First-principles data

crystal	space group	system	method	remark	base-10 logarithm of the number of vacancies per host atom needed to bind half of the sulfur atoms at 100 °C	base-10 logarithm of the number of vacancies per host atom needed to bind half of the sulfur atoms at 400 °C	base-10 logarithm of the number of vacancies per host atom needed to bind half of the sulfur atoms at 800 °C
TaN	P-62m, No. 189	sulfur trapped by the tantalum vacancy, lowest in energy of the symmetry-distinct Ta sites	r²SCAN	not checked against measurements; the small cell strains the interstitial, raising its energy; includes the vacancy's move to another kind of site	-29.3	-16.4	-10.5
Pt	Fm-3m, No. 225	bound vacancy–sulfur pair	RPBE on rescaled r²SCAN geometries	not checked against measurements; run without spin, though r2SCAN would give the crystal moments; the small cell strains the interstitial, raising its energy	-25.8	-14.8	-9.7
CoSi	P213, No. 198	sulfur trapped by the cobalt vacancy	RPBE on rescaled r²SCAN geometries	not checked against measurements; the small cell strains the interstitial, raising its energy	-41.2	-23.2	-14.8
Ni2Al3	P-3m1	S trapped at a vacancy of Ni	RPBE on rescaled r²SCAN geometries	not checked against measurements; the lowest interstitial has a host atom off its site, which may take a high barrier to reach; in the undisturbed crystal it would dissolve less, bind to vacancies more strongly and perhaps move faster	-16.5	-9.0	-5.6